According to rev-vdW-DF2, MeCp-precovered Rh(211) (1.7 ligands/nm²) with adsorbed O$_{2}$ (lateral cell area: 1.78 nm²) (remark: the layer rearranges into a lower form than its reference; it may split as it lands) has a nearest surface Rh distance from adsorbate O of 1.93 Å and a d(O–O) in the adsorbate of 1.40 Å.